DFT results

Q: What does PBE0@PBE give for GaAl2P3 (space group P3m1)?
A: The calculated smallest direct gap is 3.761 eV.

Task: estimate the PBEsol result for NiPt3MnFe3 (space group No. 10).
Answer: volume 13.0 Å³/atom